First-principles data

adlayer of dmbd on Ru(0001), 1.59 nm² cell, dmbd: 2,3-dimethylbutadiene; rev-vdW-DF2; work function at a coverage of 0.6 per nm²: 4.52 eV; average QTAIM (Bader) charge per adsorbate at 0.6 nm⁻²: -0.37 e; work function at a coverage of 1.3 per nm²: 4.05 eV; average QTAIM (Bader) charge per adsorbate at 1.3 nm⁻²: -0.50 e; work function at a coverage of 1.9 per nm²: 3.64 eV; average QTAIM (Bader) charge per adsorbate at 1.9 nm⁻²: -0.53 e
Mo [Im3̄m], freestanding (111) thin film (t = 0.73 nm), slab of 8 atomic layers, ordered F adlayer (5.8 atoms/nm²) on the top surface; PBEsol on rescaled r2SCAN geometries (remark: this method missed its lab check on elements' work functions); work function Φ averaged over both faces: 4.37 eV
copper (110) surface, bare before adsorption, with 5.6 × 10¹⁴ I atoms/cm² adsorbed, A = 0.72 nm² per surface cell; rev-vdW-DF2//r2SCAN+rVV10 (remark: r2SCAN+rVV10 missed its lab check on level shifts); Φ: 4.53 eV; work function change relative to the unmodified surface: -0.19 eV
CH₃* on Ir(111), lateral cell area: 1.03 nm²; rev-vdW-DF2; work function at a coverage of 7.8 per nm²: 4.86 eV; average QTAIM (Bader) charge per adsorbate at 7.8 nm⁻²: -0.14 e; work function at a coverage of 8.7 per nm²: 4.75 eV; average QTAIM (Bader) charge per adsorbate at 8.7 nm⁻²: -0.15 e; work function at a coverage of 9.7 per nm²: 4.73 eV; average QTAIM (Bader) charge per adsorbate at 9.7 nm⁻²: -0.14 e